{"compound": "cubic Th4CN3", "space_group": "No. 221", "method": "GGA-PBE", "density [g/cm³]": 11.43, "energy above competing phases [meV/atom]": 0, "cohesive energy [eV/atom]": 7.34, "states at Fermi level [per eV per atom]": 0.43}
{"compound": "monoclinic scandium nickel ruthenium phosphide (ScNi3Ru3P4)", "space_group": "No. 6", "method": "GGA-PBEsol", "volume [Å³/atom]": 12.6}
{"compound": "Mo2O5Cl2", "space_group": "C2", "method": "r2SCAN+D4", "magnetic moment [μB/atom]": 0.00}
{"compound": "Hf2Ir5Au", "space_group": "P4/mmm", "system": "(112) surface", "method": "r²SCAN", "surface energy [J/m2]": 2.47}
{"compound": "Si: the Si(001) surface with 1 B, 1 C, 1 Si and 1 H added, structure 46a71d", "method": "Our DFT code (PBEsol)", "energy from the start [eV]": -0.55}
{"compound": "tetragonal rubidium lithium indium sulfide (Rb2Li3InS4)", "space_group": "No. 134", "method": "r²SCAN", "magnetic moment [μB/atom]": 0.00}
{"compound": "K2Ag2Ca3Br10", "space_group": "C2/m", "system": "element: Ag, temperature: 600, vacancies: 0", "method": "PET-MAD corrected by r2SCAN+rVV10, by classical dynamics", "log tracer diffusion coefficient of Ag (or its upper limit) at 600 K in the perfect crystal [log₁₀ of cm²/s]": -5.03, "log10 of Ag's ionic conductivity (or its upper limit) at 600 K in the perfect crystal, in dynamics under a potential corrected by DFT [S/cm]": -0.78, "activation energy of Ag's diffusion in the perfect crystal, in dynamics under a potential corrected by DFT [eV]": 0.16}
{"compound": "aluminum-doped 4H-SiC with a doping concentration of 10^19.2 cm⁻³, grown at 2000 °C and anion share 1", "method": "HSE06 defect energies in mass action", "log10 of the holes per cm³": 18.01, "log10 of the solubility per cm³": 20.08, "supersaturation [eV]": -0.731}
{"compound": "Al with 0.3% Y, 120 nm grains and Σ5(310) boundaries", "method": "VASP (PBEsol) with Borisov's relation", "solute left in the grains [at%]": 0.194, "segregation energy [eV]": -1.34, "log10 of the lifetime in hours": 3.61}
{"compound": "triclinic LiSbClF5", "space_group": "No. 1", "method": "r2SCAN+rVV10", "electron effective mass [m_e]": 1.02}
{"compound": "ThCu2P2", "space_group": "P-3m1", "system": "(0001) surface", "method": "r2SCAN+rVV10", "surface energy [J/m2]": 0.86}
{"compound": "orthorhombic barium palladium arsenide (Ba2Pd2As)", "space_group": "No. 71", "method": "the learned potential PET-MAD", "height above the crystal of the lowest other structure found, in a learned potential at its own relaxed structures [meV per atom]": -11}